* Ta3NbNi2Si4 (tantalum niobium nickel silicide) in No. 8: LDA mean density of states in a window of roughly ±0.4 eV centred on E_F 0.309 states/eV per atom
* Be6Nb8V in P4/mbm, middle pair: PBEsol mean density of states in a window of roughly ±0.4 eV centred on E_F 0.941 states/eV per atom, E_int of the pair (< 0 for attraction) 0.004 eV
* D022 Al3V in No. 139, Ga_V defect, substitution level 1/9: HSE06 mean density of states in a window of roughly ±0.4 eV centred on E_F 0.233 states/eV per atom
* YbCo3 intermetallic in No. 166: optB88-vdW (remark: 4f moments left out) mean density of states in a window of roughly ±0.4 eV centred on E_F 1.307 states/eV per atom, near-E_F spin polarization -61.83 %, maximum spin magnetic moment on a single atom 1.546 Bohr magnetons
* Cr2B in I4/mcm, Sb substituting for Cr, 1 in 16: v2-sregTM mean density of states in a window of roughly ±0.4 eV centred on E_F 0.783 states/eV per atom
* Sn3Si7 (tin silicide) in No. 44: r2SCAN+SOC mean density of states in a window of roughly ±0.4 eV centred on E_F 0.083 states/eV per atom
* Sr2Ni3 in Cmce, (110) surface, 4.5 Å film: LDA mean density of states in a window of roughly ±0.4 eV centred on E_F 1.329 states/eV per atom
* BaCu4P2 in C2/m, Se substituting for P, 1 in 10: r2SCAN+SOC mean density of states in a window of roughly ±0.4 eV centred on E_F 0.315 states/eV per atom
* CaIrGa4 intermetallic in No. 51: vdW-DF mean density of states in a window of roughly ±0.4 eV centred on E_F 0.254 states/eV per atom
* Ba3SbO6 in No. 148, Bi_Sb defect, substitution level 1/4: r2SCAN+SOC mean density of states in a window of roughly ±0.4 eV centred on E_F 0.830 states/eV per atom
* La3YBi3Sb in Amm2: BLYP mean density of states in a window of roughly ±0.4 eV centred on E_F 0.173 states/eV per atom
* Y2Pd3AgAl4 in C222, In substituting for Pd (4-fold site), 1 in 9: r2SCAN mean density of states in a window of roughly ±0.4 eV centred on E_F 0.531 states/eV per atom
* Ti3Ir4In intermetallic in No. 123, Hg_In defect, substitution level 1/4: HSEsol mean density of states in a window of roughly ±0.4 eV centred on E_F 0.371 states/eV per atom
* TiW5PtAl intermetallic in No. 25: WC mean density of states in a window of roughly ±0.4 eV centred on E_F 0.882 states/eV per atom
* AlIn5N5As in No. 1, Zn_In defect (site 3 of 5), substitution level 1/10: r2SCAN mean density of states in a window of roughly ±0.4 eV centred on E_F 0.048 states/eV per atom
* Sc5BiTe4 in Immm: LDA mean density of states in a window of roughly ±0.4 eV centred on E_F 0.754 states/eV per atom
* La4In2O in I4/mmm: r2SCAN mean density of states in a window of roughly ±0.4 eV centred on E_F 0.795 states/eV per atom
* B2 CuPd, As_Pd defect, substitution level 1/16: r2SCAN (remark: doubtful) mean density of states in a window of roughly ±0.4 eV centred on E_F 0.572 states/eV per atom
* Sc4SbTe3 in Cmmm: LDA mean density of states in a window of roughly ±0.4 eV centred on E_F 0.709 states/eV per atom
* Au3Ag intermetallic in No. 65, Cu_Ag defect, substitution level 1/8: r2SCAN+SOC mean density of states in a window of roughly ±0.4 eV centred on E_F 0.270 states/eV per atom
* Ti3Pt intermetallic in No. 223, Cd_Ti defect, 16.7% Cd doping: HSE06 mean density of states in a window of roughly ±0.4 eV centred on E_F 0.732 states/eV per atom
* Nb10Si6C in P-31m, neutral Si vacancy, 34-atom cell: PBEsol mean density of states in a window of roughly ±0.4 eV centred on E_F 0.500 states/eV per atom
* Ir3Si (iridium silicide) in No. 140: PBEsol mean density of states in a window of roughly ±0.4 eV centred on E_F 0.583 states/eV per atom
* V5S4 (vanadium sulfide) in No. 87, Ru_V defect (7-fold site), 6.67% Ru doping: r2SCAN+D3(BJ) mean density of states in a window of roughly ±0.4 eV centred on E_F 0.575 states/eV per atom